Calculated properties

compound  space group  method  bulk modulus [GPa]
Al2PtLi  Fm-3m, no. 225  DFT-r2SCAN  137
V2Co2MgO8  C2/m, no. 12  r²SCAN+U  134
ZrScN2  P63/mmc, no. 194  r²SCAN+rVV10  238
VAgO3  Pm, no. 6  r²SCAN+U  60
W2ZrN4  Cc, no. 9  DFT-r2SCAN  275
V3Mn3Si2  R32  DFT-r2SCAN  87
CuPtFe2  P4/mmm, no. 123  DFT-r2SCAN  194
Fe2MnO5  Cc, no. 9  r²SCAN+U  199
NbLiO2  R3m, no. 160  DFT-r2SCAN  162
TiZr6N6H2  R-3m, no. 166  DFT-r2SCAN  237
Os2Si3  Pbcn, no. 60  DFT-r2SCAN  242
ordered Cd0.5Zn0.5O  P3m1, no. 156  DFT-r2SCAN  120
SnRh3Fe2  Cmmm, no. 65  DFT-r2SCAN  201
NaC6  P6/mmm, no. 191  DFT-r2SCAN  128
Zr7Sc20N26  Fm-3m, no. 225  DFT-r2SCAN  218
W5Si3  I4/mcm  DFT-r2SCAN  272